Simulation summary

Nb4Mo3Pt (Pmmm), +3% biaxial strain in the (001) plane
functional: GAM
density of states within about 0.2 eV of the Fermi level: 0.766 states/eV per atom
energy relative to the unstrained cell: 30.31 meV/atom
mean in-plane stress, positive in tension: 9.648 GPa

C4MoSi2Ti (#156), pressurized to 4 GPa
functional: TASK
density of states within about 0.2 eV of the Fermi level: 0.184 states/eV per atom

Ga2Zn (#12)
functional: DFT (LDA)
density of states within about 0.2 eV of the Fermi level: 0.353 states/eV per atom

AgAl2Co4Cu (#65)
functional: PBEsol+SOC
density of states within about 0.2 eV of the Fermi level: 1.459 states/eV per atom
largest spin moment on one atom: 1.112 μB
largest orbital moment on one atom, in size: 0.098 μB

MoNb2Ti (#225), using the Nb2WMo cell parameters
functional: optB88-vdW
density of states within about 0.2 eV of the Fermi level: 1.472 states/eV per atom
mean Fermi velocity: 4.415 10⁵ m/s

CuPt2Y (#123)
functional: DFT (LDA)
density of states within about 0.2 eV of the Fermi level: 0.158 states/eV per atom
mean Fermi velocity: 6.731 10⁵ m/s

C49 HfSi2 (#63), +0.5% isotropic strain within the (010) plane
functional: DFT (r2SCAN)
density of states within about 0.2 eV of the Fermi level: 0.231 states/eV per atom
energy relative to the unstrained cell: 0.746 meV/atom
mean in-plane stress, positive in tension: 1.485 GPa

Pb2Si3 (#12)
functional: hybrid DFT (HSE06)
density of states within about 0.2 eV of the Fermi level: 0.037 states/eV per atom

HfNiSi (#139)
functional: hybrid DFT (HSE06)
density of states within about 0.2 eV of the Fermi level: 0.470 states/eV per atom

B2 ScPt (Pm-3m)
functional: DFT (LDA)
density of states within about 0.2 eV of the Fermi level: 0.636 states/eV per atom
mean Fermi velocity: 6.924 10⁵ m/s

NiP (Cmcm)
functional: hybrid DFT (HSE06)
density of states within about 0.2 eV of the Fermi level: 0.285 states/eV per atom
mean Fermi velocity: 8.481 10⁵ m/s

AlCaGa2Zn (#119), +3% (001) biaxial strain, out-of-plane dimension fixed
functional: HISS
density of states within about 0.2 eV of the Fermi level: 0.184 states/eV per atom
energy relative to the unstrained cell: 16.35 meV/atom
mean in-plane stress, positive in tension: 4.184 GPa

Mo4CuPt3 (Amm2)
functional: DFT (r2SCAN)
density of states within about 0.2 eV of the Fermi level: 0.608 states/eV per atom

AgLa2Zn3 (#187)
functional: hybrid DFT (HSE06)
density of states within about 0.2 eV of the Fermi level: 0.853 states/eV per atom

2H-S2Ta, +3% [1-100] uniaxial strain, lateral dimensions fixed
functional: rVV10
density of states within about 0.2 eV of the Fermi level: 0.869 states/eV per atom
energy relative to the unstrained cell: 10.09 meV/atom
uniaxial stress, positive in tension: 5.303 GPa

dhcp Pd
functional: hybrid DFT (HSE06)
density of states within about 0.2 eV of the Fermi level: 1.504 states/eV per atom
mean Fermi velocity: 3.044 10⁵ m/s

Al2Fe3Ga (#123), -3.6% isotropic strain within the (001) plane
functional: v2-sregTM
density of states within about 0.2 eV of the Fermi level: 0.904 states/eV per atom
spin polarisation near the Fermi level: -73.83 %
largest spin moment on one atom: 0.837 μB

Hf2CuC (P63/mmc)
functional: WC
density of states within about 0.2 eV of the Fermi level: 0.694 states/eV per atom

trigonal BaSi2 (#164), +2.4% [0001] uniaxial strain, lateral dimensions fixed
functional: hybrid DFT (HSE06)
density of states within about 0.2 eV of the Fermi level: 0.182 states/eV per atom
mean Fermi velocity: 6.046 10⁵ m/s
uniaxial stress, positive in tension: 2.015 GPa

MoNZr (#129), ε_[110] = -1%, uniaxial
functional: DFT-PBEsol
density of states within about 0.2 eV of the Fermi level: 0.421 states/eV per atom
Drude plasma energy (mean over directions): 5.172 eV
resistivity times mean free path, ρλ (mean over directions): 11.57 10⁻¹⁶ Ω m²
energy relative to the unstrained cell: 2.002 meV/atom
uniaxial stress, positive in tension: -4.894 GPa

HgLaSi (#194)
functional: hybrid DFT (HSE06)
density of states within about 0.2 eV of the Fermi level: 0.433 states/eV per atom
shear modulus (Hill average): 54.32 GPa
Young's modulus (Hill average): 132.8 GPa
elastic constant C11: 173.7 GPa
elastic constant C12: 59.52 GPa
elastic constant C13: 39.70 GPa

Al3B2N4Sb (R3m)
functional: DFT (LDA)
density of states within about 0.2 eV of the Fermi level: 0.085 states/eV per atom

S2SeTeZr2 (#156)
functional: DFT (r2SCAN)
density of states within about 0.2 eV of the Fermi level: 0.226 states/eV per atom

CuPdSb2 (#164)
functional: HISS
density of states within about 0.2 eV of the Fermi level: 0.302 states/eV per atom